Compound, Space group, Theory, Result
Na2PbZnF8, Cmmm, DFT (r2SCAN), electric field gradient Vzz at Zn -12.7 ×10²¹ V/m²; Zn quadrupolar asymmetry parameter ηQ 0.38; size of the Zn NMR quadrupolar coupling CQ 37.5 MHz; max. NQR freq. (Zn) 10.9 MHz
Ca8Rh3Pd2, Cmmm, DFT (r2SCAN), electric field gradient Vzz at Pd -4.03 ×10²¹ V/m²; Pd quadrupolar asymmetry parameter ηQ 0.03; size of the Pd NMR quadrupolar coupling CQ 64.3 MHz; max. NQR freq. (Pd) 19.3 MHz
Zr2Pd2In, P42/mnm, DFT (r2SCAN), electric field gradient Vzz at Pd 5.80 ×10²¹ V/m²; Pd quadrupolar asymmetry parameter ηQ 0.53; size of the Pd NMR quadrupolar coupling CQ 92.5 MHz; max. NQR freq. (Pd) 26.4 MHz; electric field gradient Vzz at In 10.0 ×10²¹ V/m²; In quadrupolar asymmetry parameter ηQ 0.00
Sr4Mg3Zn2, C2/m, DFT (r2SCAN), electric field gradient Vzz at Zn 1.20 ×10²¹ V/m²; Zn quadrupolar asymmetry parameter ηQ 0.69; size of the Zn NMR quadrupolar coupling CQ 3.53 MHz; max. NQR freq. (Zn) 0.984 MHz
La3AlSn3, C2/m, DFT (r2SCAN), electric field gradient Vzz at Al 0.66 ×10²¹ V/m²; Al quadrupolar asymmetry parameter ηQ 0.43; size of the Al NMR quadrupolar coupling CQ 2.32 MHz; max. NQR freq. (Al) 0.674 MHz
CsTlSiTeSe2, C2/m, r²SCAN+rVV10, electric field gradient Vzz at Si 2.21 ×10²¹ V/m²; Si quadrupolar asymmetry parameter ηQ 0.91; electric field gradient Vzz at Te -44.3 ×10²¹ V/m²; Te quadrupolar asymmetry parameter ηQ 0.72
La2Mg3In4, Cmce, DFT (r2SCAN), electric field gradient Vzz at La 7.06 ×10²¹ V/m²; La quadrupolar asymmetry parameter ηQ 0.17; size of the La NMR quadrupolar coupling CQ 35.1 MHz; max. NQR freq. (La) 7.51 MHz
K2Tl2SnO6, C2/m, DFT (r2SCAN), electric field gradient Vzz at K -3.39 ×10²¹ V/m²; K quadrupolar asymmetry parameter ηQ 0.24; size of the K NMR quadrupolar coupling CQ 4.94 MHz; max. NQR freq. (K) 2.49 MHz; electric field gradient Vzz at Tl 16.5 ×10²¹ V/m²; Tl quadrupolar asymmetry parameter ηQ 0.22